DFT results

crystal  space group  case  theory  remark  result
orthorhombic Mg₂ZnO₃ (100) surface  Cmc2₁  9.8 Å thick layer  HSE  -  average nearest-neighbor distance ⟨dNN⟩ 1.931 Å; distance between the top and bottom atomic planes of the slab 8.179 Å; separation of the closest pair of atoms 1.890 Å
monoclinic W₂ReS₃Se₃  Cm  sheet, 2 ML  r2SCAN+D3(BJ)  -  average nearest-neighbor distance ⟨dNN⟩ 2.428 Å; thickness between the outermost atoms 9.768 Å; average interlayer spacing 6.340 Å
VNiSi  Pnma  (100) surface, 5.9 Å film  GGA-PBEsol  -  average nearest-neighbor distance ⟨dNN⟩ 2.325 Å; distance between the top and bottom atomic planes of the slab 5.563 Å; separation of the closest pair of atoms 2.254 Å
tetragonal VCo₃Ni₄ (100) surface  I4/mmm  6.9 Å thick layer  r²SCAN  doubtful  average nearest-neighbor distance ⟨dNN⟩ 2.400 Å; distance between the top and bottom atomic planes of the slab 5.380 Å; separation of the closest pair of atoms 2.372 Å
tetragonal TiNb₂Mo₃ (110) surface  P4/mmm  9.0 Å thick layer  r²SCAN  -  average nearest-neighbor distance ⟨dNN⟩ 2.681 Å; distance between the top and bottom atomic planes of the slab 6.706 Å; separation of the closest pair of atoms 2.615 Å
V6Ga2C  -  (101) film, about 9 Å thick (on the ordered crystal's own axes), with Nb for the outermost V  GGA-PBEsol  -  average nearest-neighbor distance ⟨dNN⟩ 2.153 Å; thickness between the outermost atoms 7.649 Å; nearest-neighbour distance from a substitution site to the rest of the slab 2.016 Å
orthorhombic Zr₂Pd₂Au (001) surface  Cmcm  4.9 Å thick layer  r²SCAN  -  average nearest-neighbor distance ⟨dNN⟩ 2.652 Å; distance between the top and bottom atomic planes of the slab 2.361 Å; separation of the closest pair of atoms 2.612 Å
cubic MgInBi (110) surface  F4̄3m  12.4 Å thick layer  r²SCAN  -  average nearest-neighbor distance ⟨dNN⟩ 2.991 Å; distance between the top and bottom atomic planes of the slab 9.912 Å; separation of the closest pair of atoms 2.908 Å